crystal; symmetry; functional; result
ordered CuInTe1.5S0.5; C2; r²SCAN + spin-orbit coupling; "Δ_SO 0.34 eV; valence-band spin splitting 49 meV; valence-band linear Rashba/Dresselhaus spin-splitting coefficient 1.6 eV Å; spin splitting of the conduction band 29 meV; k-linear conduction-band spin-splitting coefficient 1.5 eV Å"
C28H20CuN6O8S2; P-1; r²SCAN+rVV10 shifted to the HSE06 gap; "refractive index in the long-wavelength limit 1.82; electronic part of the relative permittivity (ε_el) 3.33; real part of the complex refractive index at 589 nm 1.89; birefringence in the long-wavelength limit 0.336; birefringence at 589 nm 0.390; threshold energy for direct absorption of 1 per micrometer 2.69 eV"
YScSe3; C2; r²SCAN+rVV10; "hull distance 25 meV per atom; cohesive energy E_c 5.39 eV per atom; ρ_calc 4.76 g/cm3"
Sr3PdIn3; C2/m; r2SCAN; "V_zz(Pd) -5.88 ×10²¹ V/m²; EFG asymmetry parameter η at the Pd site 0.16; Pd quadrupolar coupling constant C_Q (absolute value) 93.8 MHz; Pd NQR frequency ν_NQR (highest line) 28.0 MHz"
Sc2Zr3Zn2; R3m; r2SCAN; "unscreened plasma frequency 1.39 eV; Fermi velocity v_F (rms) 2.37 ×10⁵ m/s; bulk resistivity × electron mean free path 64.8 ×10⁻¹⁶ Ω m²; lowest plasma frequency ω_p 1.05 eV; ω_p,max 1.53 eV; figure of merit ρλ along the optimal transport axis 56.5 ×10⁻¹⁶ Ω m²"
Y2Rh2Pd; P4/mbm; r2SCAN; "yttrium 4d density of states at the Fermi energy per eV per yttrium atom 0.22; rhodium 4d density of states at the Fermi energy per eV per rhodium atom 0.37; palladium 4d density of states at the Fermi energy per eV per palladium atom 0.25"
EuInBr3; Cmcm; HSE06; calculated min. direct gap 2.53 eV
TlPbPS4; Pnma; r²SCAN+rVV10; "shortest P–S distance 2.04 angstrom; shortest Pb–S distance 2.87 angstrom; shortest Tl–S distance 3.20 angstrom"